DFT results

crystal & symmetry & case & theory & Seebeck coefficient at 300 K (doping 1e+18 per cm³) [μV/K] & Seebeck coefficient at 300 K (doping 1e+19 per cm³) [μV/K] & Seebeck coefficient at 300 K (doping 1e+20 per cm³) [μV/K] & Seebeck coefficient at 300 K (doping 1e+21 per cm³) [μV/K] \\
\hline
TaSiAs & P4/nmm & electrons & HSE06+SOC & 7 & 7 & 6 & -17 \\